First-principles data

rev-vdW-DF2//r²SCAN+rVV10 run on Ge(111):H with one H per top Ge, etch step Br2(g) → Br (on a further Ge) + Br (on the site's own Ge), with the surface's Ge-Ge and Ge-Ge (the named bond) parted (the first reaction of Br2 near the Ge-Ge back bond of (*Ge)2GeBr2; once the site has reacted with 1 HBr), 1.25 nm² cell (remark: r2SCAN+rVV10 missed its lab check on barriers; a lower path may exist; another bond may react more easily) finished: E(TS) − E(adsorbed state) = 0.59 eV, ETS relative to the separated reactants = 0.11 eV, activation energy of the reverse reaction = 0.47 eV